Calculated properties

C5A3 (C5A3) / hybrid DFT (HSE06) / formation energy -3.15 eV/atom
Ag11CaF72V12 (C2/m) / DFT (r2SCAN) / formation energy -2.63 eV/atom
MnMoN2 (Pbcm) / DFT (r2SCAN) / formation energy -0.64 eV/atom
NaNdOsH6 (F-43m), no spin / DFT (r2SCAN) / formation energy -0.58 eV/atom
NbSe8Zr3 (R-3m) / DFT (r2SCAN) / formation energy -1.39 eV/atom
AgCr7Mn16O32 (P-1) / hybrid DFT (HSE06) / formation energy -2.02 eV/atom
AuInSe2 (I-42m) / DFT (r2SCAN) / formation energy -0.47 eV/atom
AlNi2 (P-3m1) / DFT (r2SCAN) / formation energy -0.48 eV/atom
Gd4Te7 (P2) / DFT (r2SCAN) / formation energy -1.50 eV/atom
Sb4AsTe7 (P-3m1) / r2SCAN+D4 / formation energy -0.06 eV/atom
sodium hexafluoroscandate (R3) / DFT (r2SCAN) / formation energy -3.54 eV/atom
B7Ga24N32Pt (P1) / DFT (r2SCAN) / formation energy -0.53 eV/atom
Co4SmSn6 (I-42m) / r2SCAN+rVV10 / formation energy -0.18 eV/atom
AsAuI (Cmcm) / r2SCAN+rVV10 / formation energy 0.06 eV/atom
As4BeCdGe2 (I-42m) / hybrid DFT (HSE06) / formation energy -0.14 eV/atom
As3Pd2Sr3 (Cmcm) / DFT (r2SCAN) / formation energy -1.11 eV/atom
Bi2SnTe4 (R-3m) / r2SCAN+rVV10 / formation energy -0.27 eV/atom [observed: formation enthalpy -170.5 kJ/mol (298 K, EMF)]
NbTa24W7 (Fmmm) / DFT (r2SCAN) / formation energy -0.06 eV/atom
Al16C20FNb8 (R3m), without spin polarization / DFT (r2SCAN) / formation energy -0.34 eV/atom
Ag16Be7Ge8S32V (C2) / r2SCANh / formation energy -0.56 eV/atom
CGGG (Ia-3d) / DFT (r2SCAN) / formation energy -2.47 eV/atom
Mn4O24Sb4Sr7Zn (P1) / hybrid DFT (HSE06) / formation energy -2.16 eV/atom
Mg3Ni2Ti (Fd-3m) / DFT (r2SCAN) / formation energy -0.25 eV/atom
GaNaP (C2/m) / r2SCAN+rVV10 / formation energy -0.44 eV/atom